tetragonal Hf4O4TeS3 in I4mm, I4mm-ordered, unlike-pair fraction 43%
functional: SevenNet-0+D3(BJ) (machine-learned potential)
energy relative to the I4mm order with 57% unlike pairs: 0.000 meV/atom